First-principles data

We ran LAK on MgO (magnesia) [P42/mnm, No. 136] (under uniaxial strain of -1% in the [001] direction) and found that its hole mass (harmonic mean over directions) is 2.117 m_e, its energy relative to the unstrained cell is 0.636 meV/atom and its uniaxial stress, positive in tension is -1.503 GPa. We ran GGA-PBE on MgSiN2 (magnesium silicon nitride) [R3m, No. 160] (+3% equibiaxial strain in (0001)) (remark: doubtful) and found that its hole mass (harmonic mean over directions) is 0.821 m_e. When O14 Sn1 Ti3 Y4 [R-3m, No. 166] (shear strain of +3% between the [1-100] and [11-20] directions) is calculated with r²SCAN (remark: doubtful), the hole mass (harmonic mean over directions) is 0.836 m_e. When Be2C (diberyllium carbide) [Fm-3m, No. 225] (under uniaxial strain of -1.5% in the [111] direction) is calculated with r²SCAN, the hole mass (harmonic mean over directions) is 0.297 m_e, the energy relative to the unstrained cell is 2.339 meV/atom and the uniaxial stress, positive in tension is -7.578 GPa. We ran GGA-PBEsol on O6 Pb1 Sc2 Sn1 [R-3, No. 148] (remark: doubtful) and found that its hole mass (harmonic mean over directions) is 6.830 m_e. When Be2YN2Cl [P-6m2] (-0.8% biaxial strain in the (0001) plane) is calculated with GLLB-SC (remark: doubtful), the hole mass (harmonic mean over directions) is 1.166 m_e. We ran PW91 on Mg2CdZnO4 [P4/mmm] (remark: doubtful: the gap is so narrow that the bands may be inverted) and found that its hole mass (harmonic mean over directions) is 0.689 m_e. When Al3 Ga1 N4 [P-4m2, No. 115] (-1.2% equibiaxial strain in (110)) is calculated with TASK (remark: doubtful), the hole mass (harmonic mean over directions) is 0.738 m_e.